Cd3ZnSe4 (space group Cmmm) by AM05 → average volume per atom 21.5 Å³ per atom